| Formula | Symmetry | Method | Result |
|---|---|---|---|
| C$_4$H$_{16}$Cl$_2$N$_2$O$_{10}$ | P2$_1$/c, monoclinic | r2SCAN+rVV10 | energy separation between the two highest valence bands 0.00 eV |
| K$_3$PbMn$_2$F$_9$ | P$\bar{3}$m1, trigonal | r2SCAN+U | separation of the two highest valence bands in the VBM spin channel 0.11 eV |
| BiCdIrO$_6$ | P$\bar{3}$1c, trigonal | DFT-r2SCAN | E$_{form}$ -0.97 eV atom⁻¹ |
| CaIrInSn | C2/m, monoclinic | DFT-r2SCAN | CIELAB lightness L* 74; a* value 1; color parameter b* 3; C*$_{ab}$ 3 |